## Ti₂Ni₂GeSb (space group I4̄2d)
r2SCAN results
colour CIELAB (L*): 76
colour CIELAB (a*): 0.00
colour CIELAB (b*): -2
colour CIELAB (C*): 2

## Ba₄Mg₃Zn (space group P4/mmm)
r2SCAN results
colour CIELAB (L*): 79
colour CIELAB (a*): -4
colour CIELAB (b*): 2
colour CIELAB (C*): 5

## Nb₂CAs MAX phase
r2SCAN results
colour CIELAB (L*): 77
colour CIELAB (a*): 1
colour CIELAB (b*): 6
colour CIELAB (C*): 7

## Fe3Co5 (space group Cmmm)
r2SCAN results
colour CIELAB (L*): 77
colour CIELAB (a*): 0.00
colour CIELAB (b*): 2
colour CIELAB (C*): 2

## Hf₂ZnGa₃ (space group Cmmm)
r2SCAN results
colour CIELAB (L*): 77
colour CIELAB (a*): 0.00
colour CIELAB (b*): -1
colour CIELAB (C*): 1

## Y2ScPt2 (space group P4/mbm)
r2SCAN results
colour CIELAB (L*): 79
colour CIELAB (a*): -2
colour CIELAB (b*): 12
colour CIELAB (C*): 12

## Sc₂Au₄Al₃ (space group Cmce)
r2SCAN results
colour CIELAB (L*): 76
colour CIELAB (a*): 2
colour CIELAB (b*): 7
colour CIELAB (C*): 8

## Sr₂Pd₇ZnP₃ (space group I4̄m2)
r2SCAN results
colour CIELAB (L*): 76
colour CIELAB (a*): -1
colour CIELAB (b*): 4
colour CIELAB (C*): 4

## CoNiGa₂ (space group P4/mmm)
r2SCAN results
colour CIELAB (L*): 73
colour CIELAB (a*): 1
colour CIELAB (b*): 1
colour CIELAB (C*): 2

## Mg₂Pd₂In (space group R3̄m)
r2SCAN results
colour CIELAB (L*): 77
colour CIELAB (a*): 13
colour CIELAB (b*): 16
colour CIELAB (C*): 20

## WMnCo2 (space group P4/mmm)
r2SCAN results
colour CIELAB (L*): 78
colour CIELAB (a*): -2
colour CIELAB (b*): -3
colour CIELAB (C*): 4

## Heusler Fe₂VGe
r2SCAN results
colour CIELAB (L*): 80
colour CIELAB (a*): 0.00
colour CIELAB (b*): -3
colour CIELAB (C*): 3